Calculated properties

When a Pt substitutional on Pd (next to 4 Cu, 5 Pd and 3 Y) in Y2Pd5Cu5 (Pmmm, No. 47) (substituted fraction x = 1/10) is calculated with r2SCAN-L, the DOS within ~0.4 eV of EF is 0.331 states/eV per atom.